Simulation summary

DFT-PBEsol run on Y₃Au₂Ag (P4/mmm), neutral missing Ag atom, 24-atom cell finished: density of states within about 0.4 eV of the Fermi level = 0.790 states/eV per atom
HISS run on BaSrPtZn (R3m), neutral Ba-on-Sr antisite defect, 28-atom cell finished: density of states within about 0.4 eV of the Fermi level = 0.590 states/eV per atom
DFT-PBEsol run on B2 RhIn, Mn replacing In, 1 in 16 finished: density of states within about 0.4 eV of the Fermi level = 0.472 states/eV per atom, spin polarisation near the Fermi level = -0.12 %, net spin moment of the cell = 4.64 μB, largest spin moment on one atom = 3.927 μB
optB88-vdW run on Mg₄Ag₃Sn (R3̄m), neutral Ag-on-Mg antisite defect (next to 7 Ag, 6 Mg and 1 Sn), 32-atom cell finished: density of states within about 0.4 eV of the Fermi level = 0.282 states/eV per atom
DFT-r2SCAN run on MoIr₃ (P6₃/mmc), Fe replacing Ir, 1 in 18 finished: density of states within about 0.4 eV of the Fermi level = 0.581 states/eV per atom, spin polarisation near the Fermi level = 1.10 %, net spin moment of the cell = 1.532 μB, largest spin moment on one atom = 2.612 μB
DFT-r2SCAN run on GaGe₂Bi (I4̄2d) finished: density of states within about 0.4 eV of the Fermi level = 0.110 states/eV per atom
DFT-PBEsol run on Nb₂RuIr₉ (P4/mmm), neutral missing Nb atom, 48-atom cell finished: density of states within about 0.4 eV of the Fermi level = 0.729 states/eV per atom
DFT-HSE06 run on TiPt8 (I4/mmm), Au substituting for Ti, 20% Au finished: density of states within about 0.4 eV of the Fermi level = 0.736 states/eV per atom
DFT-HSE06 run on C14 TaCo2 (P63/mmc), Ga substituting for Co (site 2 of 2), 4.17% Ga finished: density of states within about 0.4 eV of the Fermi level = 0.418 states/eV per atom, spin polarisation near the Fermi level = 22.67 %, net spin moment of the cell = 51.6 μB, largest spin moment on one atom = 2.226 μB
optPBE-vdW run on Sr₂Pd₅P₂ (P4/mmm) finished: density of states within about 0.4 eV of the Fermi level = 0.380 states/eV per atom
MS-B86bl run on HfTaSe (P4/nmm), W replacing Ta, 1 in 8 finished: density of states within about 0.4 eV of the Fermi level = 0.507 states/eV per atom
MS0 run on Ru₃CoNi₂Al₆ (Amm2), neutral missing Ru atom (next to 8 Al, 1 Ni and 5 Ru), 24-atom cell finished: density of states within about 0.4 eV of the Fermi level = 0.307 states/eV per atom
r2SCAN+SOC run on Nb2GaC MAX phase (P63/mmc), Pt substituting for Ga, 1 in 8 finished: density of states within about 0.4 eV of the Fermi level = 0.386 states/eV per atom
DFT-HSE06 run on MgPtIn4 (I4/mcm), Al substituting for Pt, 1 in 4 finished: density of states within about 0.4 eV of the Fermi level = 0.257 states/eV per atom
TM run on Mg₅Zn₃ (P6₃/mcm), Sn replacing Zn, 1 in 12 finished: density of states within about 0.4 eV of the Fermi level = 0.376 states/eV per atom
vdW-DF-cx run on AlB2-type NbB₂, Ru replacing Nb, 25% Ru finished: density of states within about 0.4 eV of the Fermi level = 0.325 states/eV per atom
r2SCAN+D3(BJ)-ATM run on Hf₈C₃N₃S₂ (P3̄m1) finished: density of states within about 0.4 eV of the Fermi level = 0.273 states/eV per atom
rev-vdW-DF2 run on V₂Pd (P4/nmm) finished: density of states within about 0.4 eV of the Fermi level = 0.947 states/eV per atom
DFT-r2SCAN run on Ti₅MoSi₂ (P4̄m2) finished: density of states within about 0.4 eV of the Fermi level = 1.241 states/eV per atom
DFT-PBEsol run on Zr3Pd12In (P4/mmm) finished: density of states within about 0.4 eV of the Fermi level = 0.196 states/eV per atom
DFT-PBEsol run on La2Au4Ga3Al (C222), Pd substituting for Au (site 2 of 3), 1 in 12 finished: density of states within about 0.4 eV of the Fermi level = 0.524 states/eV per atom
DFT-PBEsol run on BaGdO₃ (R3̄c) finished: density of states within about 0.4 eV of the Fermi level = 0.449 states/eV per atom, spin polarisation near the Fermi level = 87.81 %, largest spin moment on one atom = 6.537 μB
AM05 run on Lu5Ge3O (P63/mcm), neutral Ge vacancy, 36-atom cell finished: density of states within about 0.4 eV of the Fermi level = 0.451 states/eV per atom
DFT-PBEsol run on Ca₂Pd₉Sb₄ (P3̄m1), neutral missing Pd atom (next to 3 Ca, 5 Pd and 3 Sb), 45-atom cell finished: density of states within about 0.4 eV of the Fermi level = 0.480 states/eV per atom